First-principles data

r²SCAN+rVV10 run on Ti2In5 [P4/mbm] finished: mean atomic volume = 21.2 Å³ per atom
rMS-RPBEl run on Hf1 Nb1 Sn1 (100) surface [I4/mmm, #139], 4.0 Å thick film finished: work function φ = 3.92 eV
TM run on Pt5 Sn1 (100) surface [Cmmm, #65], 10.0 Å thick film (remark: doubtful: it includes the strain energy of another functional's geometry) finished: γ_surf = 2.01 J/m^2
r²SCAN+rVV10 run on Ge5 Pb1 Se6 [P6̄2m, #189] finished: E_form = -0.09 eV atom⁻¹
DFT (r2SCAN) run on Al4 As2 Ga1 N3 [P1, #1] finished: electron effective mass m* = 0.32 m_0
DFT (LDA) run on BaTaRhO6 [P312], (11-20) surface, 10.5 Å film finished: net spin moment = 0.11 μB per atom
DFT-PBEsol run on Au1 Ta2 [Fmmm, #69], Zr on the Ta site, doped with 12.5% zirconium finished: electronic density of states near the Fermi level (within about 0.4 eV) = 0.731 states/eV per atom
PET-OMat-S (machine-learned potential) run on C5 Mo4 Si1 W2 [P3m1, #156] finished: polycrystalline shear modulus in the Voigt-Reuss-Hill approximation = 193.1 GPa, Young's modulus E in the Hill approximation = 481.1 GPa, C11 = 538.3 GPa, C12 = 192.1 GPa, C13 = 179.7 GPa, C33 = 666.4 GPa
DFT (r2SCAN) run on As2 Ca1 Cu6 [P4/mmm, #123], neutral Cu vacancy (14-fold site), 36-atom supercell finished: average outward displacement of the defect's nearest neighbors = -0.040 angstrom, largest host-atom relaxation distance = 0.118 angstrom
AM05 run on Cs4 O4 Rh1 (010) surface [C2/m, #12], 6.6 Å thick film finished: E_vac − E_CBM = 0.45 eV
DFT-PBEsol run on Al1 Ga1 O6 Y2 [P2₁/c, #14] finished: E_form = -3.16 eV atom⁻¹
DFT-PBEsol run on Se1 Te3 W2, 2D form (remark: doubtful) finished: E_vac − E_CBM = 3.42 eV